CdHgZn2S4 in Pm by Stillinger-Weber (force field) => G_H 33.07 GPa, polycrystalline Young's modulus (Hill) 87.58 GPa
GaInS₂ in P6₃mc, two-dimensional crystal, 1-layer slab by r²SCAN+D4 => cleavage energy 0.23 J/m^2